Computed values

compound; symmetry; system; functional; net p spin on the atom (in its PAW sphere) [electrons]
alpha-quartz SiO2; P3221; Ga on Si's site next to N on O's site, charge +1, spin 1/2, about C1 symmetry, nucleus: N with 1 O at 1.33 Å, 1 Si at 1.82 Å and 1 Ga at 1.95 Å, part of the defect and with the most spin; HSE06; 0.449